Simulation summary

With r2SCAN+rVV10, we obtain for polar orthorhombic Hf0.5Zr0.5O2 (space group 29) with cation-site Ca at 6.25% and compensating O vacancies on 3.12% of the O sublattice ((111) film, +2% biaxial strain, Hf15Zr15Ca2O62 SQS cell, homogeneous polarization switching via the tetragonal phase) (remark: not checked against measurements; the tetragonal structure is distorted; the reversed state isn't stable) a barrier to reach the tetragonal phase of 7.4 meV per formula unit.